Calculated properties

* alpha-Rb2Te [Pnma], at 300 K: r²SCAN+rVV10 frequency below which heat is carried (50%) 26 cm-1, frequency below which heat is carried (90%) 77 cm-1
* GaCr4Se8 [F-43m], T = 300 K: r²SCAN frequency below which heat is carried (50%) 40 cm-1, frequency below which heat is carried (90%) 87 cm-1
* defect chalcopyrite CdGa2S4, T = 600 K: r²SCAN frequency below which heat is carried (50%) 37 cm-1, frequency below which heat is carried (90%) 67 cm-1
* KNb3O8 [Cmcm], T = 300 K: r²SCAN frequency below which heat is carried (50%) 73 cm-1, frequency below which heat is carried (90%) 363 cm-1
* SrMnO2I [Cmcm], T = 300 K: r²SCAN+U frequency below which heat is carried (50%) 93 cm-1, frequency below which heat is carried (90%) 342 cm-1
* NdHO [P4/nmm], at 300 K: r²SCAN frequency below which heat is carried (50%) 59 cm-1, frequency below which heat is carried (90%) 130 cm-1
* LiVP2O7 [P21], T = 600 K: r²SCAN+U frequency below which heat is carried (50%) 62 cm-1, frequency below which heat is carried (90%) 188 cm-1
* Ca2ZrTiO6 [P21/c], T = 600 K: r²SCAN frequency below which heat is carried (50%) 92 cm-1, frequency below which heat is carried (90%) 301 cm-1
* La2GaSbO7 [Imma], T = 300 K: r²SCAN frequency below which heat is carried (50%) 67 cm-1, frequency below which heat is carried (90%) 237 cm-1
* Mn2GeO4 [Pnma], T = 600 K: r²SCAN+U frequency below which heat is carried (50%) 59 cm-1, frequency below which heat is carried (90%) 171 cm-1
* MgAl2TeSe3 [P1], T = 300 K: r²SCAN+rVV10 frequency below which heat is carried (50%) 40 cm-1, frequency below which heat is carried (90%) 96 cm-1
* Sr2ZnBiP [P21/m], T = 300 K: r²SCAN+rVV10 frequency below which heat is carried (50%) 32 cm-1, frequency below which heat is carried (90%) 94 cm-1
* SrBiFeTiO6 [R3], T = 300 K: r²SCAN+U frequency below which heat is carried (50%) 46 cm-1, frequency below which heat is carried (90%) 209 cm-1
* hexagonal Gd2O3 [P-3m1], T = 300 K: r²SCAN frequency below which heat is carried (50%) 70 cm-1, frequency below which heat is carried (90%) 307 cm-1
* BaIBr [Pnma], T = 300 K: r²SCAN+rVV10 frequency below which heat is carried (50%) 38 cm-1, frequency below which heat is carried (90%) 81 cm-1
* BiGa2AlSe6 [C2/c], T = 300 K: r²SCAN+rVV10 frequency below which heat is carried (50%) 24 cm-1, frequency below which heat is carried (90%) 73 cm-1